Simulation summary

DFT-PBEsol run on Ge8S3SeTe4 [Cm] finished: G_Hill = 23.10 GPa, Hill Young's modulus EH = 58.18 GPa, Poisson's ratio νH in the Hill approximation = 0.259
SevenNet-0 (machine-learned potential) run on Nb3Ni [Pm-3n] finished: G_Hill = 40.84 GPa, Hill Young's modulus EH = 114.0 GPa, stiffness matrix element C11 = 257.6 GPa, stiffness matrix element C12 = 143.2 GPa, stiffness matrix element C44 = 32.51 GPa, highest phonon frequency at q = 0 for the cell used in the calculation = 206.4 cm^-1
PET-MAD-S 1.6 (machine-learned potential) run on AgAlHg2Te4 [I-42m] finished: G_Hill = 13.39 GPa, Hill Young's modulus EH = 36.37 GPa, stiffness matrix element C11 = 53.34 GPa, stiffness matrix element C12 = 38.55 GPa, stiffness matrix element C13 = 37.45 GPa, stiffness matrix element C33 = 51.25 GPa
SevenNet-l3i5 (machine-learned potential) run on AgHf2Nb [P4/mmm] (remark: doubtful: it relaxed to a cell whose proportions differ from the given one's by over 8%) finished: G_Hill = 20.81 GPa, Hill Young's modulus EH = 59.06 GPa, stiffness matrix element C11 = 145.6 GPa, stiffness matrix element C12 = 97.02 GPa, stiffness matrix element C13 = 120.2 GPa, stiffness matrix element C33 = 127.1 GPa
MACE-MPA-0 (machine-learned potential) run on CaGe2NiSi [I4mm] finished: G_Hill = 33.05 GPa, Hill Young's modulus EH = 87.04 GPa, stiffness matrix element C11 = 112.6 GPa, stiffness matrix element C12 = 51.81 GPa, stiffness matrix element C13 = 61.78 GPa, stiffness matrix element C33 = 145.8 GPa
MACE-MPA-0 (machine-learned potential) run on La6As2SbBiP2 [C2/m] finished: G_Hill = 38.24 GPa, Hill Young's modulus EH = 93.91 GPa, highest phonon frequency at q = 0 for the cell used in the calculation = 217.3 cm^-1, La6As2SbBi3–La6As2SbP3 mixing energy (C2/m endmembers as reference) = 39.02 meV per atom, Poisson's ratio νH in the Hill approximation = 0.228, longitudinal sound velocity vl (polycrystalline) = 4.214 km/s
EAM (force field) run on Al3TiZr2 [P6_3/mmc] finished: G_Hill = 26.97 GPa, Hill Young's modulus EH = 74.55 GPa, stiffness matrix element C11 = 146.6 GPa, stiffness matrix element C12 = 87.24 GPa, stiffness matrix element C13 = 83.92 GPa, stiffness matrix element C33 = 144.6 GPa
SevenNet-l3i5 (machine-learned potential) run on AlGaIn6O8Pt [F-43m] finished: G_Hill = 34.53 GPa, Hill Young's modulus EH = 94.51 GPa, highest phonon frequency at q = 0 for the cell used in the calculation = 548.1 cm^-1, In6Ga2PtO8–In6Al2PtO8 mixing energy (Fm-3m endmembers as reference) = -0.758 meV per atom, Poisson's ratio νH in the Hill approximation = 0.368, longitudinal sound velocity vl (polycrystalline) = 4.841 km/s